Computed values

1. a shorted capacitor of polar (Pca21) ZrO2 (111) between Ru(0001) electrodes, 6 cation planes thick, hcp Ru strained to fit the film, abrupt single-domain model, polarization counted from cubic fluorite, with 1/2 N added for each outermost cation at its top interface, at the top electrode: r2SCAN+rVV10 (remark: this method missed its lab check; includes any change in the interface's bonding) n-type Schottky barrier for P away from the electrode relative to P toward it -0.13 eV, effective screening length -0.016 Å
2. wurtzite GaN co-doped with Zn (8.33% of cation sites) and Si (8.33% of cation sites), (0001) film with εxx = εyy = 0% in the film plane, one Ga₄₀Zn₄Si₄N₄₈ SQS supercell, all dipoles reversed together via the layered hexagonal structure: LDA (remark: the same calculation in r2SCAN+rVV10 missed its lab check; real films switch at far lower fields) homogeneous-switching coercive field from the path's steepest slope, forward 45.1 MV/cm, backward-switching intrinsic Ec, from the steepest gradient of the energy–polarization path 44.2 MV/cm
3. zinc blende indium phosphide in F-43m, Tc_{In}, spin magnetic moments of 2 and 1 μB in charge states +2 and +1, respectively: r2SCAN (remark: one charge would lose its carrier to a band; such values missed their lab check) emission linewidth at 0 K for electron capture by the +2 charge state 0.11 eV
4. pristine Pd(111), C atom (in C2H5Ga; bonded to 2 H, C and Ga) of reacted GaEt3 (split into C2H5Ga (on Pd) and 2 × C2H5 (on Pd)), 0.95 nm⁻² coverage: PBEsol ΔSCF on r2SCAN+rVV10 geometries (remark: its lab check passed, but had no case like this; other products may be lower) C 1s binding energy (referenced to the Fermi level, calibrated to one measured line) 283.81 eV
5. hydroxylated α-cristobalite SiO₂(101) (single silanols, 4.9 OH/nm²), O atom (in C8H21HfO4; bonded to C and Hf; one of 3 alike) of reacted Hf(OEt)4 (turned into C8H21HfO4 (with H from the slab, on O)), 0.61 nm⁻² coverage: HSE06 ΔSCF on r2SCAN+rVV10 geometries (remark: not checked against measurements; other products may be lower) core-level O 1s binding-energy shift (relative to O bonded to C and Hf in gaseous Hf(OEt)4, a mean over 4 such atoms) -0.47 eV
6. CHCCCHCHC adsorbed on O-precovered Rh(211) with 5.6 O atoms per nm², slab area 1.07 × 10⁻¹⁴ cm² per cell: rev-vdW-DF2 (remark: the layer rearranges into a higher form than its reference, and a lower one may exist; the search may have missed a lower arrangement of the layer) smallest bond length between C of the adsorbate and Rh of the surface 1.93 Å, max. C-C bond length (adsorbate) 1.47 Å, maximum C–H bond distance in the adsorbate 1.10 Å
7. Si(111), with one H on each top Si atom, etch step (*Si)SiI3 + HI(g) → *SiH + SiI4(g) (HI breaking the last Si-Si back bond; once the site has reacted with 2 HI), 1.15 nm² cell: HSE06-D3(BJ)//r2SCAN+rVV10 (remark: not checked against measurements; a better way to the gas may need less; may include the relief of strain in an etched pit; other bonds change too; the product probably lies well above its usual form) desorption energy of the gas-phase product 0.83 eV
8. F interstitial near the SiO₂/Si(001) interface (model 2), d = 1.3 Å into Si from interface 1, 2-fold Si coordination for q = +1, 1-fold for q = -1: HSE06 (remark: one site in one model; the defect moves or rebonds away from this site) total spin magnetic moment (q = 0) 1 Bohr magnetons, nearest-neighbour distance of the F atom (F–Si), q = 0 1.605 Å, intrinsic atomic orbital charge, F atom, q = 0 -0.54 e, largest local magnetic moment by Hirshfeld analysis, on Si, charge state 0 0.54 Bohr magnetons
9. monoclinic HfO2 in P21/c, Nb on Hf's site next to Si on Hf's site, charge -1, C1 symmetry: r2SCAN average Si–O bond length over 2 bonds to the defect Si 1.714 Å, net spin magnetic moment 2 Bohr magnetons
10. cubic rhodium aluminide in Pm-3m, K_{Al}: PBEsol on r2SCAN geometries (remark: not checked against measurements) solution energy of K relative to bulk K and bulk Al 5.44 eV
11. wurtzite GaN in P63mc, interstitial Ag, charge +2, spin 1/2, about Cs symmetry, nucleus: N with 3 Ga at 1.90 to 2.01 Å and 1 Ag at 2.07 Å, with the most spin: HSE06 principal component of A(¹⁴N) with the smallest absolute value -3.78 MHz, ¹⁴N principal hyperfine coupling constant (middle by magnitude) -4.15 MHz, ¹⁴N HFC tensor principal value of greatest magnitude 86.6 MHz, core contribution to A_iso(¹⁴N) -30.9 MHz
12. hydroxylated α-Al2O3(0001), with 15.3 bridging OH per nm², band of the rock of CH3 bonded to Si (the 3rd highest in wavenumber of 3 such; one mode per cell) at the reacting site after the step O-H* + O-SiMe2(NMe2)* → (O)2SiMe2* + HNMe2 (earlier: SiMe2(NMe2)2 binds at O-H and loses NMe2 as HNMe2), 1.4 nm² cell: PBEsol (remark: such values missed their lab check in r2SCAN+rVV10; the product may have lower forms) harmonic frequency 672 1/cm
13. Si₃H₈* → SiH₃SiHSiH₃* + H* on F-precovered, Si-terminated NbSi₂(10-12) (16.3 F/nm²), slab area 1.53 × 10⁻¹⁴ cm² per cell: rev-vdW-DF2 (remark: this method missed its lab check on clean surfaces' barriers; the layer has a lower arrangement that the search missed; the surface itself rearranges; counts from the reactant's rearranged layer; may include a further rebuilding of the surface) transition-state energy referenced to the vapor-phase reactant 0.58 eV
14. hexagonal La2O3 in P-3m1, Si on La's site next to interstitial H, charge -2, C1 symmetry: HSE06 at r2SCAN's lattice (remark: the structure may be metastable in r2SCAN) average H–La bond length over 2 bonds to the defect H 2.483 Å, average Si–O bond length over 2 bonds to the defect Si 1.715 Å
15. 2H-stacked MoSe₂ (P63/mmc) in which nitrogen substitutes for 1% of the selenium atoms (impurity density 3.2×10²⁰ cm⁻³), layered bulk crystal, periodically repeated neutral dopants, lattice parameters fixed at the undoped r2SCAN+rVV10 values: r2SCAN+rVV10 (remark: not checked against measurements) average relative change in lattice parameter for an unconstrained cell -0.093 %, relative change in lattice parameter c on relaxing the cell -0.069 %, eigenstrain perpendicular to the c axis -0.105 %, dopant lattice expansion coefficient β = (Δa/a)/N -2.87 Å^3, computed ΔEg from dopant-induced strain only -0.002 eV
16. tetragonal ZrO₂:Al,Mo (P42/nmc, 12.5% Al and 6.25% Mo relative to all cations), stress-free, Zr₂₆Al₄Mo₂O₆₄ SQS supercell, one configuration: HSE06 on r2SCAN+rVV10 geometries (remark: not checked against measurements; the tetragonal cell is distorted, and is tetragonal only on average) computed band gap (counting any defect levels) 3.54 eV
17. germanium-I, Si_{Ge}-Hᵢ associate, lowest-energy configuration for each charge state: DD-r2SCAN Ω_rel for q = +1 with EF at the valence-band maximum 9.4 Å^3, relaxation volume ΔV_rel of the +1 charge state, Fermi energy at the conduction band edge 17.2 Å^3, ∂E^f/∂ε_biax, (001) plane, tensile ε > 0, q = +1, EF = VBM -57 meV/%, lowest slope of formation energy vs. tensile strain among defect orientations, uniaxial stress along [110], charge +1, Fermi level at the valence band maximum -43 meV/%, maximum strain derivative of the defect formation energy over orientations, uniaxial tension along [110], charge state +1, Fermi level at the VBM -12 meV/%
18. amorphous InGaO_x (In/Ga = 2/1), O atom (bonded to 2 In and 1 Ga; 2.99 Å from the defect) at an O vacancy holding one H (charge +1; as H on metal; the missing O was bonded to 2 In and 2 Ga; nearest metals Ga at 2.0 Å, In at 2.0 Å, In at 2.2 Å, Ga at 2.5 Å and Ga at 3.7 Å): HSE06 on r2SCAN geometries (remark: such values missed their lab check; a learned potential made the glass) nuclear quadrupole coupling constant C_Q of ¹⁷O 5.68 MHz
19. a-SiO₂ on a-InGaZnO₄, O atom (bonded to 1 H at 0.99 Å and 2 In at 2.08 to 2.14 Å; bonded to the added H; 1.0 Å into the amorphous InGaZnO4 from the interface) at a Ga vacancy with added 2 H (charge -1; 2.4 Å into the amorphous InGaZnO4 from the interface) in a stack: PBEsol ΔSCF on HSE06 geometries (remark: atoms' shifts narrowly missed their lab check; one small model of the interface; includes a wider rearrangement of the stack; atoms move off their sites) EB(O 1s, with defect) − EB(O 1s, same atom without defect) 0.80 eV, O 1s initial-state shift referenced to the same atom without the defect 0.25 eV, final-state term of ΔEB(O 1s) relative to the same atom in the defect-free model 0.55 eV
20. amorphous InZnO_x (In/Zn = 5/1), In atom (bonded to 6 O; 2.80 Å from the defect) at interstitial H (charge -1; as H on metal; nearest metals In at 1.8 Å, In at 2.1 Å, In at 2.8 Å, In at 3.1 Å and In at 3.2 Å): LAK on r2SCAN geometries (remark: such values missed their lab check, which had only other elements; a learned potential made the glass; usually not the lowest form at this charge) ¹¹⁵In C_Q 169 MHz
21. Al(CH3)2 adsorbed on Al-terminated γ-TiAl(110) precovered with 3.7 CH3CH(CH3)O per nm², slab area 1.37 × 10⁻¹⁴ cm² per cell: rev-vdW-DF2 (remark: the layer rearranges into a higher form than its reference, and a lower one may exist; the search may have missed a lower arrangement of the layer) Bader net charge Q_ads 0.27 e, work function change upon adsorption, ΔΦ 0.27 eV, highest adsorbate normal-mode frequency (harmonic approximation) 3024 1/cm
22. H₃PO₄-aided water scission of the Si-O bond in SiF₃-OH, in the aqueous phase, 3 additional explicit water molecules, 1 M etchant, associative mechanism: ωB97M-V/SMD//B3LYP-D4 (remark: this method missed its lab check) Gibbs energy change ΔG for forming the prereaction complex from the separated reactants at 25 °C 8.9 kJ/mol, relative Gibbs energy of TS1 (Si-O formation, 25 °C, separated reactants taken as zero) 40.9 kJ/mol, Gibbs free energy of the first intermediate (adduct) relative to the separated reactants at 25 °C 18.1 kJ/mol, G(TS2, 2 H transfers) − G(separated reactants) at 25 °C 22.6 kJ/mol, second-intermediate free energy referenced to the free reactants (adduct, 25 °C) 10.3 kJ/mol, G_rel of the 3rd intermediate (adduct, T = 25 °C, zero at isolated reactants) 15.7 kJ/mol
23. amorphous ZrO2 between TiN(001) electrodes with 5.2 more O per nm², O atom (bonded to 3 Zr at 2.00 to 2.25 Å; 1.9 Å from the defect's centre; 5.3 Å into the amorphous ZrO2 from the electrode's outer plane) at an O vacancy (4.1 Å into the amorphous ZrO2 from the electrode's outer plane) in a stack: r2SCAN ΔSCF (remark: atoms' shifts narrowly missed their lab check; one small model of the interface; includes a wider rearrangement of the stack; atoms move off their sites; a lower structure may be missing) EB(O 1s, with defect) − EB(O 1s, same atom without defect) 0.41 eV
24. substitutional In on the Cu sublattice at the (211) twin boundary in θ-CuAl₂, most energetically favourable site, 1 impurity atom per 0.74 nm²: r2SCAN (remark: a lower, rearranged form isn't counted) d_min(In-Cu) at the In solute 2.46 Å, d_min(In-Al) at the In solute 2.73 Å, net atomic charge of the In solute (Bader) -0.72 e, volume of the Voronoi polyhedron around the In solute 15.3 Å^3
25. cubic gallium antimonide in F-43m, Be interstitial at the Ga-core 30° Shockley partial dislocation, Burgers vector 1/6⟨112⟩, line along ⟨110⟩, glide plane (111), core structure: glide set, with its core atoms paired along the line, one defect per 17.3 Å of line: dielectric-dependent r2SCAN hybrid on r2SCAN geometries (remark: the same calculation in r2SCAN missed its lab check in Si; an electronic state is unsure) segregation energy to the dislocation for charge state 0, sign chosen so that positive means attraction 0.77 eV
26. non-crystalline GeSe₂, reaction Ge-Se + H2O → Ge-OH + H-Se of one molecule with one Ge-Se bond, for one representative 2.4 Å Ge–Se bond, attacked Ge coordinated by 4 Se, leaving Se by 2 Ge, Ge–Se–Ge angle 101°: PBE0-D3(BJ) on r2SCAN+rVV10 geometries (remark: the same calculation in r2SCAN+rVV10 missed its lab check on reaction energies; a learned potential made the glass) overall reaction energy from the free gas molecule and guest-free glass to the product (negative if downhill) 0.60 eV
27. AlI3 adsorbed on Al/Ni-terminated NiAl(110) precovered with 2.4 dmap per nm², 1.64 nm² cell, dmap: 1-dimethylamino-2-propoxide: RPBE//rev-vdW-DF2 (remark: the same calculation in rev-vdW-DF2 missed its lab check on clean surfaces; it may split as it lands; the layer has a lower arrangement that the search missed) ΔE_ads (negative for stable adsorption) 0.16 eV
28. a-InGaZnO (In:Ga:Zn = 2:1:2), O atom (bonded to 1 In and 2 Zn; 3.06 Å from the defect) at an O vacancy (charge +2; the missing O was bonded to 2 In and 1 Zn; nearest metals In at 2.3 Å, Zn at 2.6 Å, Zn at 2.8 Å, In at 2.9 Å and Zn at 3.2 Å): r2SCAN (remark: such values missed their lab check; a learned potential made the glass) nuclear quadrupole coupling constant C_Q of ¹⁷O 5.24 MHz, EFG asymmetry parameter η 0.15
29. rutile SnO2 in P42/mnm, Ni on Sn's site, charge +1, spin 1/2, about C2v symmetry, nucleus: Sn with 6 O at 2.02 to 2.30 Å, 2.3 Å from the atom with the most spin, mean of 2 alike: HSE06 (remark: the isotropic part lacks core polarization) a_iso(¹¹⁹Sn) 71.9 MHz, A_dip(¹¹⁹Sn) (A∥ = A_iso + 2A_dip) 4.92 MHz
30. Ru in P63/mmc, randomly placed S atoms on Ru sites, 12.0 per 100 lattice sites: PBEsol (remark: many defects may have changed form on relaxing) ρ 11.5 g/cm^3, volume change relative to the perfect crystal with the same number of lattice sites (uncertainty at least 0.5 percentage points) 1.4 %
31. tetragonal Ru₂Al₃ in I4/mmm, Pt_{Al}, most favorable crystallographically distinct site, rich conditions limited only by the pure elements or spontaneous vacancies, no other intermetallics or compounds included: PBEsol on r2SCAN geometries (remark: not checked against measurements) Pt impurity formation energy in the Ru-rich limit, referenced to bulk Pt 0.25 eV, Pt impurity formation energy in the Al-rich limit, referenced to bulk Pt 1.37 eV
32. gas-phase ligand exchange between WCl₆ and Al(N(CH₃)₂)3 to form W(N(CH₃)₂)Cl₅ and Al(N(CH₃)₂)2Cl: ωB97X-D3(BJ) ΔS of reaction at 1 bar and 298 K 33.4 J/(mol K), ΣZPE(products) − ΣZPE(reactants) 2.2 kJ/mol